formula & space group & case & theory & remark & result \\
\hline
Lu1 Se5 & Cmcm & at p = 1.5 GPa & HSE06+D3(BJ) & - & density of states within about 0.4 eV of the Fermi level 0.322 states/eV per atom \\
Nb1 Se6 Te2 Zr3 & P3m1 & - & r2SCAN+D3(BJ) & - & density of states within about 0.4 eV of the Fermi level 0.432 states/eV per atom \\
Ge6Si5C3 & Cm & at 2 GPa & GFN1-xTB (tight binding) & - & density of states within about 0.4 eV of the Fermi level 0.088 states/eV per atom \\
Sn2Re2Se5Te3 & P3m1 & - & MS-PBEl & doubtful: the average over energy may be far from the value at the Fermi level itself, and can even change the other way & density of states within about 0.4 eV of the Fermi level 0.533 states/eV per atom \\
C8 Hf3 Sc5 & R-3m & keeping the Sc5Hf3N8 lattice & DFT (PBEsol) & - & density of states within about 0.4 eV of the Fermi level 0.470 states/eV per atom \\
C10H6As4O4 & Fmmm & +2.4% biaxial strain in the (001) plane & rVV10 & - & density of states within about 0.4 eV of the Fermi level 0.067 states/eV per atom; energy relative to the unstrained cell 0.587 meV/atom; mean in-plane stress, positive in tension 0.242 GPa \\
Nb2 S7 Se1 Sn2 & P3m1 & - & TM & - & density of states within about 0.4 eV of the Fermi level 0.334 states/eV per atom \\
Sb3 Te4 & P63/m & - & r2SCAN+SOC & - & density of states within about 0.4 eV of the Fermi level 0.460 states/eV per atom \\
La2 Ni9 Sc1 & R-3m & keeping the La2YNi9 lattice & DFT (PBEsol) & - & density of states within about 0.4 eV of the Fermi level 1.002 states/eV per atom \\
Al7 Nb2 Ni2 Ta1 & Cm & uniaxial [010] strain of +3%, laterally clamped & DFT (PBEsol) & - & density of states within about 0.4 eV of the Fermi level 0.646 states/eV per atom; energy relative to the unstrained cell 11.49 meV/atom; uniaxial stress, positive in tension 8.022 GPa \\
PbSi3 & P3m1 & - & WC & - & density of states within about 0.4 eV of the Fermi level 0.201 states/eV per atom \\
Al1 As1 B1 N1 & P3m1 & keeping the AlBNP lattice & DFT (r2SCAN) & - & density of states within about 0.4 eV of the Fermi level 0.145 states/eV per atom \\
C1 Ge2 Si11 & Imm2 & at p = 6 GPa & DFT (PBEsol) & - & density of states within about 0.4 eV of the Fermi level 0.084 states/eV per atom \\
MoZrSeTe3 & P3m1 & - & DFT-LDA & - & density of states within about 0.4 eV of the Fermi level 0.358 states/eV per atom \\
Cu2 Ge1 Se3 & Cm & - & DFT (r2SCAN) & - & density of states within about 0.4 eV of the Fermi level 0.387 states/eV per atom \\
Ru6Cu2IrCo6 & Cm & +0.8% uniaxial strain along [001] & HISS & not the ground state & density of states within about 0.4 eV of the Fermi level 0.417 states/eV per atom; spin polarisation near the Fermi level -27.54 %; largest spin moment on one atom 2.406 μB \\